{"formula": "underdense amorphous InGaZnO4 of density 5.24 g/cm³", "case": "In atom (bonded to 6 O; 3.83 Å from the defect) at an O vacancy holding two H (charge 0; as two H on metals; the missing O was bonded to 2 Ga and 1 Zn; nearest metals Ga at 1.9 Å, Zn at 2.1 Å, Ga at 2.2 Å, In at 3.4 Å and Ga at 3.7 Å)", "xc": "r2SCAN", "remark": "such values missed their lab check, which had only other elements; a learned potential made the glass; the sign means little, as η is near 1", "indium-115 quadrupolar coupling C_Q [MHz]": 195, "quadrupole asymmetry parameter η": 0.97}